First-principles data

compound; symmetry; system; method; remark; result
ZnGaInO4; -; oxygen recoil atom, layered, Ga/Zn-ordered structure, axes b < a < c, bonded to 2 Ga and 2 Zn, 182-atom cell at 0 K, kicked about 3° off [010], 33° from pointing at a bonded neighbour, on a line that passes 0.2 Å from the O atom 3.3 Å ahead; r2SCAN molecular dynamics; -; "maximum PKA displacement at a recoil energy of 11.9 eV 2.15 Å; maximum PKA displacement at a recoil energy of 14.3 eV 2.41 Å; maximum PKA displacement at a recoil energy of 15.7 eV 2.55 Å"
reaction Rh(EtCp)(cod)* → Rh(cyclo[C(CHCH3)CHCHCHCH])(cod)* + H* on Rh(211) precovered with 7.9 NH per nm²; -; 1.78 nm² cell, cod: 1,5-cyclooctadiene; rev-vdW-DF2; "this method missed its lab check on clean surfaces' barriers; it binds differently on the clean surface"; transition-state energy relative to that on the clean surface, both referenced to the gas phase 2.52 eV
reaction Ni(tmeda)Cl2* → Ni(CH3N(CH3)CH2CHN(CH3)CH3)Cl2* + H* on Ni(111); -; tmeda: tetramethylethylenediamine; RPBE//rev-vdW-DF2; "this method puts whole depositions too far uphill; may be bound too weakly, as this method favours another spin"; ΔE_rxn (species adsorbed separately) -0.02 eV
4H-SiC; -; N atom occupying a C lattice site adjacent to an O atom occupying a C lattice site, hk configuration on the C sublattice, M = 1 μB (q = 0) and 0 μB (q = -1), metastable geometry in the 0 charge state; HISS; "one charge is never the lowest (negative U); it has rearranged away from the named sites; this method missed its lab check"; "(1−/0) level relative to the valence band maximum 3.04 eV; (1−/0) level's depth below the conduction band minimum 0.64 eV"
alpha-Al2O3; -; Os atom occupying an Al lattice site, charge +1, spin 1, about C1 symmetry, nucleus: Os with 6 O at 1.94 to 2.02 Å, part of the defect and with the most spin; r2SCAN on HSE06 geometries; "transition-metal guests' couplings missed their lab check; not fully relaxed; the orbital term is left out, and may be large; the isotropic part lacks core polarization; in a test radical the isotropic part was over 25% off the all-electron value"; Os-189 anisotropic HFCC b (A∥ = a + 2b) 39.3 MHz
zinc-blende InP; F-43m; N on P's site next to P on In's site, charge +1, spin 1/2, about C3v symmetry, nucleus: N with 3 In at 2.21 Å, part of the defect and with the most spin; r2SCAN on HSE06 geometries; this charge is never the stable one; "C_Q(¹⁴N) 2.56 MHz; Voronoi spin population of the atom 0.832 electrons"
lone Sn adatom on an octahedrally coordinated (1T) PtSe2 monolayer; -; -; rev-vdW-DF2; the same calculation in r2SCAN+rVV10 missed its lab check on metal adatoms; adsorption energy referenced to the isolated gas-phase atom (negative if bound) -1.839 eV
bare germanium (001) surface with a 2×1 reconstruction; -; band of the antisymmetric deformation of GeH3 bonded to Ge (2 modes per cell) at the reacting site after the step GeH4(g) → GeH3* + H* (at the two atoms of one dimer (bare Ge and bare Ge)), 2.6 nm² supercell; GGA-PBEsol; "not checked against measurements; the product may have lower forms; rough, from few k-points"; per-cell infrared absorption intensity summed over x and y in the surface plane 91 km/mol
interstitial hydrogen close to the interface between Al2O3 and In0.5Ga0.5As(110); -; 0.1 Å into the amorphous Al2O3 from interface 2, the lower (110) face of In0.5Ga0.5As against Al2O3, bonded to 1 As at charge +1, bonded to 1 As at charge -1; r²SCAN; "one site in one model; shallow levels aren't counted"; stable charge state across the In0.5Ga0.5As band gap 1 e
amorphous Al2SiO5; -; one Ne atom, at one cell's bottleneck, in a ring of 4 Al, 2 Si and 6 O atoms, centred 1.43 Å from the nearest atom of the undisturbed glass, closest contact Ne to O 2.23 Å; r2SCAN+rVV10; a learned potential made the glass; "diffusion jump length λ 3.8 Å; maximum host-atom displacement between the endpoints of the migration step 0.7 Å; energy barrier for that single jump from its higher-energy side at coarser settings 1.04 eV; ΔE‡ for that one hop from the deeper to the shallower site (coarser settings) 1.92 eV"
SiO2(101)-supported Cu_5 (α-cristobalite phase, 2.4 –OSiMe3 and 2.4 –OH per nm² of surface); -; unreacted with the surface; GGA-PBEsol; "the same calculation in r2SCAN+rVV10 missed its lab check; may include a change of the surface itself; an atom lies within the surface; the flat form isn't level"; energy of the non-flat (heaped or upright) geometry referenced to the flat-lying geometry -0.68 eV
monoclinic HfO2; -; C atom occupying an O lattice site adjacent to a Ti atom occupying a Hf lattice site, charge +1, spin 1/2, on the O site with 3 Hf at a mean 2.08 Å, about C1 symmetry, nucleus: Hf with 6 O at 2.03 to 2.24 Å and 1 C at 2.68 Å, 2.68 Å from the atom with the most spin; r2SCAN on HSE06 geometries; "hardly checked against measurements for such a metal; this charge is never the stable one; the isotropic part lacks core polarization"; "isotropic hyperfine coupling constant of ¹⁷⁷Hf 8.19 MHz; ¹⁷⁷Hf anisotropic hyperfine parameter b (A∥ = a + 2b) 1.41 MHz"
single Zn atom adsorbed on W(211); -; -; transition-state theory on PBEsol; the same calculation in r2SCAN+rVV10 missed its lab check on barriers; "jump rate per path along the easiest diffusion direction at 25 °C 4.6e+06 s⁻¹; jump rate per path along the easiest diffusion direction at 100 °C 6.4e+07 s⁻¹; jump rate per path along the easiest diffusion direction at 250 °C 1.3e+09 s⁻¹; jump rate per path along the easiest diffusion direction at 400 °C 6.8e+09 s⁻¹"
amorphous oxide of In and Zn in the atomic ratio 2:1; -; O atom (bonded to 3 In and 1 Zn at 1.93 to 2.55 Å), no defects, quench #3; LAK on r2SCAN geometries; "such values missed their lab check; a learned potential made the glass"; ¹⁷O quadrupolar coupling constant C_Q 2.74 MHz
bare (10-10) surface of AlN; -; ordered monolayer of the thiol C12H10S (R-SH → RS* + H*, R = biphenyl-4-yl, H* on a surface anion); BEEF-vdW on rev-vdW-DF2 geometries; "not checked against measurements; a small difference, which magnifies errors"; "ΔE_rxn per additional molecule for a coverage change from 2.59 to 3.24 nm⁻² (exothermic if negative) -4.0 eV; ΔE_rxn per additional molecule for a coverage change from 3.24 to 4.32 nm⁻² (exothermic if negative) -2.3 eV"
an adlayer of CH3O on Al-terminated Ni2Al3(10-11); -; 1.21 nm² cell; RPBE//rev-vdW-DF2; not checked against measurements; "average formation energy per adsorbate at a coverage of 0.8 nm⁻², relative to gas-phase CH4, H2O and H2 -0.22 eV; average formation energy per adsorbate at a coverage of 2.5 nm⁻², relative to gas-phase CH4, H2O and H2 -0.03 eV; average formation energy per adsorbate at a coverage of 4.1 nm⁻², relative to gas-phase CH4, H2O and H2 0.05 eV; average formation energy per adsorbate at a coverage of 5.8 nm⁻², relative to gas-phase CH4, H2O and H2 0.16 eV"
Sn monomer on bare TaC(100); -; unreacted with the surface; r2SCAN+rVV10; this method missed its lab check; binding energy relative to the free atom (positive = bound) 3.69 eV
InP (F-43m) with Ti on 3.12% of the In sites (6.1×10²⁰ cm⁻³); -; periodic array of neutral dopants, at the undoped r2SCAN+rVV10 lattice, site symmetry -42m, no spin-orbit coupling; r²SCAN; "not checked against measurements; another form is close in energy, and other methods may prefer it"; "doping-induced valence band edge shift (aligned at the host cores) -0.091 eV; fraction of spectral weight preserved at the valence band edge 91 %; titanium character of the valence band edge 3.1 %; valence band edge spin splitting (minority minus majority) 0.012 eV; doping-induced conduction band edge shift (aligned at the host cores) 0.065 eV; unfolded spectral weight of the conduction band minimum 97 %"
perovskite BaZrO3 supercell of 8 formula units with 1 Zr vacancy and 2 O vacancies; -; cell relaxed to zero stress, most favorable configuration found, in space group Pm, pseudocubic coordinate system with a ≤ b ≤ c; LDA; "not checked against measurements; the cell is polar, so this may be a frozen ferroelectric's response; includes local shifts around the defects"; ionic polarization calculated from formal charges 11.0 μC/cm2
In vacancy near the interface of Al2O3 on In-terminated InP(001); -; IF 1, upper cation-terminated (001) InP face against Al2O3, depth 0.2 Å in InP, NN: 3 O, 2 P; HSE; one site in one model; "total spin magnetic moment (q = +3) 0.00 μ_B; minimum cross-vacancy O-P distance, q = +3 1.50 Å"
amorphous phase of In-Ga-Zn-O with 1:4:1 cation stoichiometry; -; "Zn atom (neighbours O at 1.92, 1.92, 1.97 and 1.99 Å; nearest metal Ga at 3.10 Å; 3.15 Å from the defect) at interstitial H (charge +1; as a hydroxyl; nearest metals Ga at 2.3 Å, In at 2.8 Å, Ga at 3.0 Å, Zn at 3.1 Å and Ga at 3.2 Å)"; LAK ΔSCF on r2SCAN geometries; "not checked against measurements; a learned potential made the glass; includes a lasting rearrangement of the glass; without the cell's charged background, about 0.2 eV higher per unit of positive charge"; core-electron binding energy shift ΔCEBE of Zn 2p from the Zn mean in the defect-free film -0.30 eV
vitreous Nb2O5; -; reaction Nb-O + CH3OH → Nb-OCH3 + H-O of one molecule with one Nb-O bond, one typical bond, r = 2.05 Å, θ(Nb–O–Nb) = 110°, nearest neighbors of attacked Nb: 7 O, of leaving O: 2 Nb; transition-state theory on r2SCAN+rVV10; "not checked against measurements; a learned potential made the glass; other bonds change too; may be several orders of magnitude too high; the search is unsure in glasses with a metal; includes the molecule's move from another atom, where it may react more easily; the attacked bond doesn't fully break; no tunnelling or back reaction"; log10 of the first-order rate constant in s⁻¹ at 25 °C for a molecule adjacent to the bond -8.7
La-for-Ru substitution in amorphous Ru37Ta37N26; -; sample mean, one value per site; r²SCAN; a learned potential made the glass; "Bader charge on the La atom 1.01 e; La Bader volume 17.9 Å3; La magmom 0 μ_B; shortest interatomic distance from La 2.54 Å"
gaseous MnEt(CO)5⁺; -; cation of: pentacarbonyl(ethyl)manganese; ωB97M-V//ωB97X-D3(BJ); -; ground-state multiplicity 2